hexagonal SnCuDy3Se7 [No. 173] (300 K) was studied in DFT-r2SCAN, where its lattice thermal conductivity κL equals 0.63 W/(m K), its phonon thermal conductivity of the isotopically pure crystal equals 0.63 W/(m K), its lattice thermal conductivity of a polycrystal with 100 nm grains equals 0.55 W/(m K), its thermal diffusivity of the lattice equals 0.38 mm²/s, its volumetric heat capacity at constant volume equals 1.64 MJ/(m³ K) and its Cv-weighted anharmonic phonon linewidth as % of frequency equals 2.5.
tetragonal Co2CaAs2 [No. 139] was studied in DFT-r2SCAN (remark: without LO-TO splitting), where its highest-frequency Γ mode without LO–TO splitting equals 278 cm-1.